Computed values

SnHfSe4 [No. 65] by PBE => E_form -0.66 eV/atom
GeSc2Se2Te2 [No. 44] by PBE => a-axis lattice constant 5.651 Å, b lattice parameter 5.809 Å, unit-cell parameter c 11.37 Å, mass per unit volume 5.121 g cm⁻³, average nearest-neighbor distance 2.715 Å, minimum distance from Ge to its nearest neighbors 2.625 Å
Al2PAs [R3m] by revPBE => calculated band gap 1.43 eV
InGa2AlO6 [No. 146], +1.5% uniaxial strain along [0001] by r2SCAN => effective mass of electrons 0.27 m0